Calculated properties

When Y on Al's site next to a vacancy of N in wurtzite AlN [P63mc] (charge -2, spin 1/2, about Cs symmetry, nucleus: N with 4 Al at 1.88 to 1.90 Å, 6.43 Å from the atom with the most spin, mean of 2 alike) is calculated with r2SCAN on HSE06 geometries (remark: in a test radical the isotropic part was over 25% off the all-electron value), the isotropic hyperfine parameter A_iso of ¹⁴N is 2.17 MHz and the ¹⁴N anisotropic hyperfine constant b (A∥ = a + 2b) is 0.19 MHz.

We ran DD-PBE0 on HSE06 geometries on B on the N site in zinc-blende BN (charge +3, spin 1/2, about C1 symmetry, nucleus: N with 5 B at 1.58 to 1.71 Å, 1.7 Å from the atom with the most spin) (remark: this charge is never the stable one) and found that its isotropic hyperfine parameter A_iso of ¹⁴N is 7.21 MHz, its ¹⁴N anisotropic hyperfine constant b (A∥ = a + 2b) is 2.31 MHz, its ¹⁴N nuclear quadrupole coupling constant is 2.22 MHz and its site spin magnetisation (Voronoi-cell integration) is 0.034 electrons.

We ran PBEsol on HSE06 geometries on interstitial F neighboring Li incorporated on the Ga sublattice in GaN (charge -2, spin 1/2, about Cs symmetry, nucleus: N with 3 Ga at 1.88 to 1.93 Å, with the most spin) and found that its isotropic hyperfine parameter A_iso of ¹⁴N is 25.7 MHz, its ¹⁴N anisotropic hyperfine constant b (A∥ = a + 2b) is 33.4 MHz, its ¹⁴N nuclear quadrupole coupling constant is 2.91 MHz and its site spin magnetisation (Voronoi-cell integration) is 0.689 electrons.